* Li2Pd2H3 in Cmmm, No. 65, (311) surface: r²SCAN electron work function 4.04 eV
* Mo3O7F2 in Ama2, No. 40: r²SCAN reflectance contrast between polarisations at 555 nm 13 points
* BaCaSi in F-43m, No. 216: HSE computed minimum direct energy gap 0.72 eV
* K5Li2Sr2Te3 in P-3m1: r2SCAN+rVV10 V/N 48.2 Å^3/atom
* Cs2CaP2O6 in R-3m: r2SCAN+rVV10 E_f -2.68 eV atom⁻¹
* LiZnTiWO6 in R3, No. 146: r2SCAN+rVV10, from the Fermi surface average Drude plasma frequency 3.14 eV
* Zr6NbN7 in R-3: GGA-PBEsol D_calc 7.55 g/cc, ΔE vs. competing phases 22 meV atom⁻¹, D(E_F) 0.33 per eV per atom
* Pb4Hf3TiO12 in Pc, No. 7: r²SCAN D_calc 9.54 g/cc, atomisation energy per atom 6.16 eV atom⁻¹
* Cs3In13As10 in R3m, No. 160: r2SCAN+rVV10 D_calc 5.68 g/cc, ΔE vs. competing phases 33 meV atom⁻¹, atomisation energy per atom 2.96 eV atom⁻¹
* Al2HfTe4 in P63/mmc: r2SCAN+rVV10 V/N 29.7 Å^3/atom
* PbHf3O8 in Immm, No. 71: a calculation of effective masses (r2SCAN on HSE06's structure, without spin-orbit coupling) energy of the lowest opposite-spin conduction state above the conduction band minimum 0.00 eV, CB to CB+1 separation ΔE at the CBM k-point 2.78 eV, minimum splitting between the top two valence bands near the VBM 0.33 eV, m_h* along the lightest direction 1.94 mₑ, m_h* along the heaviest direction 2.25 mₑ, magnitude of the exchange splitting of the valence band edge 0.00 eV
* ZnBe3Se4 in Pmn2_1, No. 31, carriers: holes: PBEsol, with HSE06's band energies mobility of holes along the most favourable axis, computed using full matrix elements 240 cm²/(V s), weighted hole mobility μ(m*_DOS/m_e)^(3/2) 70 cm²/(V s), momentum scattering time of holes 57 fs, thermopower magnitude at a hole density of 10¹⁸ cm⁻³ from the same model 380 μV/K, acoustic-phonon share of the inverse hole mobility 1/μ_h (nearest 5%) 5 %, hole DOS effective mass from the HSE06 band structure 0.57 mₑ
* ZrMo2O8 in C2/m: G0W0 with the Bethe-Salpeter equation (from r2SCAN) lowest direct exciton energy (G0W0+BSE) 3.98 eV, E_b (lowest singlet exciton, G0W0 QP levels) 1.00 eV
* Ti3Si in P6_3/mmc, No. 194, (30-31) surface: r²SCAN electron work function 4.05 eV
* Pb4MgSe5 in I4, No. 79: r2SCAN+rVV10 V/N 27.5 Å^3/atom
* ScNb3O6 in R32, No. 155: r²SCAN E_f -2.93 eV atom⁻¹